DFT results

clean θ-TaN(0001) slab terminated in Ta, ordered monolayer of the thiol C12H26S (R-SH → RS* + ½ H2, R = dodecyl), 3.84 molecules per square nanometre, with 2 in the computational cell by BEEF-vdW on rev-vdW-DF2 geometries (remark: not checked against measurements; the uncoated surface has a lower, rebuilt form) -> reaction energy per molecule (from the uncoated surface and the gas, negative if favourable) -3.25 eV
bare tetragonal SrTiO3(001), SrO-ended, ordered monolayer of the sulfonic acid C8H18O3S (R-SO3H → RSO3* + H*, R = octyl, H* on a surface anion), 3.3 molecules per square nanometre, with 1 in the computational cell by optB88-vdW on rev-vdW-DF2 geometries (remark: not checked against measurements) -> reaction energy per molecule (from the uncoated surface and the gas, negative if favourable) -3.81 eV
clean rhenium (0001) surface, ordered monolayer of the thiol C4H10S (R-SH → RS* + ½ H2, R = butyl), 3.81 molecules per square nanometre, with 1 in the computational cell by optB88-vdW on rev-vdW-DF2 geometries (remark: not checked against measurements) -> reaction energy per molecule (from the uncoated surface and the gas, negative if favourable) -2.26 eV
bare rutile SnO2(110), ordered monolayer of the amine C12H27N (R-NH2 → RNH2*, R = dodecyl), 2.33 molecules per nm², 1 per cell by optB88-vdW on rev-vdW-DF2 geometries (remark: not checked against measurements; sensitive to the slab's thickness) -> reaction energy per molecule (from the uncoated surface and the gas, negative if favourable) -3.35 eV